Simulation summary

## an S vacancy with added 2 F near the interface of amorphous HfO2 on monolayer MoS2, 1.5 Å into the monolayer MoS2 from interface 1
HSE06+D3(BJ) results
remark: one site in one model; shallow levels aren't counted; the defect moves or rebonds away from this site; includes a wider rearrangement of the stack
stable charge with the Fermi level at the VBM of monolayer MoS2: 2 e
stable charge with the Fermi level at the CBM of monolayer MoS2: -1 e

## F⁻-induced Si–Si bond scission in the silicon model cluster SiH(SiH3)2–SiH3 in water, plus 2 explicit H2O, etchant conc. 1 M, proceeding associatively
DLPNO-CCSD(T)/CBS//B3LYP-D4 plus ωB97M-V/SMD solvation results
remark: this method missed its lab check
Gibbs energy barrier at 25 °C (largest rise from the reactants or any minimum reached first): 107.7 kJ/mol
log10 of the Eyring rate per bond in s⁻¹ (25 °C, 1 mol/L of etchant): -6.1

## Re grain-boundary diffusion in fcc Rh along the Σ5 (210)[001] symmetric tilt boundary
RPBE results
remark: the same calculation in r2SCAN missed its lab check; not relaxed in its magnetic state
activation energy in the easiest direction minus the bulk's: -2.15 eV
activation energy in the easiest direction minus the bulk's, plus the segregation energy: -2.24 eV

## dissociation of adsorbed cyclo[C(CH3)(SiI3)CHCHCHCH] into adsorbed MeCp and adsorbed SiI3 on Si-terminated ZrSi2(021), with axes c < a < b
harmonic transition-state theory on rev-vdW-DF2 results
remark: this method missed its lab check on barriers
log10 of the forward rate constant in s⁻¹ (200 °C): 4.0
log10 of the forward rate constant in s⁻¹ (300 °C): 5.8
log10 of the forward rate constant in s⁻¹ (400 °C): 7.0
log10 of the backward rate constant in s⁻¹ (300 °C, per site at unit coverages): -7.5
log10 of the reaction probability per collision from the gas (300 °C): -3.2

## InP(001)-2×4 mixed-dimer surface, clean, reaction SbH3(g) → SbH2* + H* (dissociative adsorption; SbH2 goes to the In atom and H to the P atom) at the two atoms of one dimer (bare In and bare P), calculated in a cell of 2.77 square nanometers
HSE06-D3(BJ)//r2SCAN+rVV10 results
remark: r2SCAN+rVV10 missed its lab check on barriers
activation barrier (from the adsorbed state): 0.85 eV
transition-state energy (relative to the separated reactants): 0.14 eV
reverse barrier: 1.54 eV

## Ir(111)-(2×2) with 0.25 ML of O in fcc sites, Ti atom (bonded to 4 I, and to O and 2 Ir of the surface) of intact adsorbed TiI4, adsorbed at a surface density of 0.98 × 10¹⁴ per cm²
PBEsol ΔSCF on r2SCAN+rVV10 geometries results
remark: its lab check passed, but had no case like this; its calibration, in a metal, may not carry over; at best metastable, as a reacted form is lower; a bond of the surface opens; less sure for a transition metal in a compound
core-level Ti 2p3/2 binding energy (from the Fermi level, calibrated to one measured line): 454.68 eV

## amorphous GaZnO_x (Ga/Zn = 5/1), O atom (bonded to 3 Ga; 2.81 Å from the defect) at an O vacancy holding one H (charge +1; as H on metal; the missing O was bonded to 3 Ga; nearest metals Ga at 1.6 Å, Ga at 1.9 Å, Ga at 2.3 Å, Ga at 3.2 Å and Ga at 3.6 Å)
r2SCAN results
remark: such values missed their lab check; a learned potential made the glass; includes a lasting rearrangement of the glass
quadrupole coupling C_Q of ¹⁷O: 5.79 MHz
field-gradient asymmetry η: 0.81

## bromine-passivated Ge(100)-2×1 surface with one bromine atom on each dimer atom, etch step (*Ge)2GeBr2 → the surface without it + GeBr2(g) (GeBr2 leaving; once the site has reacted with 1 Br2), computational cell spanning 1.28 nm² in the surface plane
r2SCAN+rVV10 results
remark: includes the strain of a crowded layer; its k-points omit Γ, so the gap may be too wide; one ligand starts as a bridge to another atom
highest occupied level of the slab (before the step, relative to vacuum): -5.96 eV
lowest unoccupied level of the slab (before the step, relative to vacuum): -4.90 eV

## β-Si3N4(0001) functionalized with NH2 at 6.0/nm² and NH at 6.0/nm², band of the N-H stretch of hydrogen-bonded NH2 bonded to Hf and Si (the higher in wavenumber of 2 such; one mode per cell) at the reacting site before the step N-HfCl2(NH2)* + NH3 → N-HfCl(NH2)2* + HCl (earlier: HfCl4 binds at N-H and loses Cl as HCl, then NH3 replaces the grafted group's Cl with NH2, releasing HCl), cell covering 1.5 square nanometres
r2SCAN+rVV10 results
remark: such values missed their lab check in r2SCAN+rVV10
harmonic wavenumber: 3365 cm-1
harmonic wavenumber with D in place of H: 2442 cm-1

## zincite (ZnO), N on the O site paired with S on the O site, charge +2, C1 symmetry, local vibrational mode: the 2nd highest of 4, shared by the defect's S and N, in a phonon gap
HSE06 at r2SCAN's lattice results
remark: its lab check passed, but had no case like this
harmonic wavenumber: 373 cm-1

## Hf1 O4 Zr1 (Pc), vacant Hf site, M_tot = 1 μ_B at q = -1, M_tot = 0 μ_B at q = -2
DD-r2SCAN + one-dimensional multiphonon theory with HSE06 coupling results
remark: the host also self-traps holes; from an extrapolated curve; near or past the s-wave limit, so it only shows fast capture; such values missed their lab check badly, and real capture can be far faster
direct multiphonon capture cross-section at 300 K (hole capture at charge -2): 9.8e-15 cm²

## an As vacancy near the interface of pseudomorphic Al0.25Ga0.75As on GaAs(001), 2.1 Å into the Al0.25Ga0.75As from interface 1, at a site bonded to 1 Al + 3 Ga
HSE06 results
remark: one site in one model; not converged with the cell's size; this method missed its lab check; includes rebonding
mass-weighted displacement ΔQ between the charge states (-1/-3): 8.5 amu^½ Å